An antimony substitutional on sulfur in chalcopyrite copper gallium sulfide (I-42d) (1 out of 16) was studied in rMS-RPBEl (remark: doubtful: it includes the strain energy of another functional's geometry), where its substitution energy equals 1.93 eV.
An aluminum substitutional on mercury (site 1 of 3) in MgCd3Hg3S7 (P1) (1 out of 6) was studied in PBEsol, where its substitution energy equals -1.44 eV.
Within HSE06, a chromium substitutional on molybdenum in Ti2MoPd (P4/mmm) (1 out of 8) is found to have a substitution energy of 1.30 eV.
A silver substitutional on lead (next to 1 S and 5 Se) in Pb2SeS (P4/nmm) (1 out of 16) was studied in r2SCAN (remark: doubtful), where its substitution energy equals 1.35 eV.